Q: What does LDA on r2SCAN+rVV10 geometries give for a proton bound to O at the head-to-tail 90° domain wall on (011) in polar orthorhombic (Pca21) Hf0.5Zr0.5O2 (a twin that exchanges b and c, by the operation (a,c,b), cations ordered in planes that alternate along a, charge +1, defect at (0.25, 0.75, 0.75) of the non-polar parent's cell, 3-fold O site, one defect per 75 Å² of wall, wall moving with oxygen staying in its cation tetrahedron) (remark: not checked against measurements; the periodic cell distorts the wall's potential step; the wall slides freely from some places; uncorrected for its images' field, which can attract the wall)?
A: The overall energy barrier for the domain wall to pass the defect, easier direction is 0.400 eV and the Ea for domain-wall motion past the defect (overall, hard direction) is 0.641 eV.

Task: estimate the PBEsol on r2SCAN+rVV10 geometries result for substitutional nitrogen at the O site in the 180° polarization domain wall lying on (010) in Pca2_1 HfO2 (with the tetragonal pattern kept and the polar layers in register, at -2% biaxial strain across the polar axis, charge -1, defect at (0.25, 0.75, 0.25) of the non-polar parent's cell, 3-fold O site, one defect per 52 Å² of wall, wall moving with oxygen staying in its cation tetrahedron) (remark: not checked against measurements; the wall slides freely from some places; uncorrected for its images' field, which can attract the wall).
Answer: overall energy barrier for the domain wall to pass the defect, easier direction 0.523 eV and Ea for domain-wall motion past the defect (overall, hard direction) 0.523 eV